Calculated properties

With PET-OMAD-S (machine-learned potential), we obtain for a (110)-oriented intermetallic LaAu<sub>2</sub> surface [Imma] (t<sub>film</sub> = 3.9 Å) a surface energy per unit area of 1.05 J/m^2.